DFT results

multilayer WSe2 (layers: 7, stacking: AbA BcB CaC AbA BcB CaC AbA), stacking listed bottom to top, anions in uppercase
functional: rev-vdW-DF2 with spin-orbit coupling
remark: not checked against measurements
projected weight of the lowest-energy conduction band state on layer 4 from the bottom: 9 %
projected weight of the lowest-energy conduction band state on layer 5 from the bottom: 2 %
projected weight of the lowest-energy conduction band state on layer 6 from the bottom: 0.00 %
projected weight of the lowest-energy conduction band state on layer 7 from the bottom: 0.00 %

Al(CH3)F adsorbed on Al/Co-terminated CoAl(110)
functional: r²SCAN+rVV10//rev-vdW-DF2
remark: the same calculation in rev-vdW-DF2 missed its lab check; the slab's lower magnetic state isn't used
formation energy relative to Al(s), CH4(g), HF(g) and H2(g): -2.40 eV